[r²SCAN+rVV10] Re3Te4Cl (space group P-1): energy of formation = -0.3 eV/atom
[r²SCAN] Li2YPt2As2 (space group R-3m): energy of formation = -1.0 eV/atom
[r²SCAN+rVV10] SrThF6 (space group I4_1/a): energy of formation = -4.2 eV/atom
[r²SCAN] Li3CuCl4 (space group I-42m): energy of formation = -1.7 eV/atom
[r²SCAN] Tl2Sn3Se4 (space group Cm): energy of formation = -0.4 eV/atom
[PBE] CsMnO4 (space group I4_1/amd): energy of formation = -1.6 eV/atom
[r²SCAN] CsBaFe4As4 (space group P4/mmm): energy of formation = -0.5 eV/atom
[r²SCAN] Rh8Ag4Te5 (space group I4/m): energy of formation = -0.1 eV/atom
[HSE06+D3] Hg2P2Se6 (space group C2/c): energy of formation = -0.2 eV/atom
[r²SCAN] BaAgGe (space group R32): energy of formation = -0.5 eV/atom
[r²SCAN+rVV10] C2H4O2SeS (space group Pc): energy of formation = -0.3 eV/atom
[r²SCAN] KNaAu2S4 (space group P4/m): energy of formation = -0.6 eV/atom
[r²SCAN] YCdPb (space group P6_3mc): energy of formation = -0.4 eV/atom
[r²SCAN+U+rVV10] MnWBr5 (space group C222_1): energy of formation = -0.8 eV/atom
[r²SCAN] RbCeS2 (space group R-3m): energy of formation = -2.1 eV/atom
[r²SCAN+rVV10] scheelite-type PbWO4 (space group I4_1/a): energy of formation = -2.1 eV/atom; vs experiment: formation enthalpy -1121 kJ/mol (298 K)